First-principles data

Ag2 Cu3 In5 (space group P3m1), with the lattice vectors of Ni₂Cu₃In₅ by DFT-PBEsol (remark: doubtful) -> electronic density of states near the Fermi level (within about 0.2 eV) 0.330 states/eV per atom
B1 Ga1 N2 (space group Aem2), under 1 GPa by r2SCAN+rVV10 -> lattice constant a 5.813 angstrom, unit-cell edge length b 5.987 angstrom, c-axis lattice parameter 4.784 angstrom, volumetric mass density 4.331 g/cm^3, average nearest-neighbor distance ⟨dNN⟩ 1.551 angstrom, shortest center-to-vertex distance in the B coordination polyhedron 1.454 angstrom